First-principles data

Within LDA, the (11-20) surface of Cd2SeTe (P3m1) (6.7 Å film) is found to have a computed E_gap of 1.61 eV.